With r2SCAN+rVV10, we obtain for SrPbCu4O4 in I-4m2 (remark: doubtful: the cell and its end members may not have kept one structure) an enthalpy of mixing ΔH$_{mix}$ from the I41/amd end members SrCu$_2$O$_2$ and PbCu$_2$O$_2$ of -9.986 meV per atom.